Simulation summary

Nb2VAlB8 (P6/mmm)
functional: r2SCAN
CIELAB lightness L*: 77
a* value: -1
b* coordinate in CIELAB colour space: 4
metric chroma C*ab: 4

Au₆ZrHf (Pmm2, #25)
functional: r2SCAN
CIELAB lightness L*: 76
a* value: -1
b* coordinate in CIELAB colour space: 6
metric chroma C*ab: 6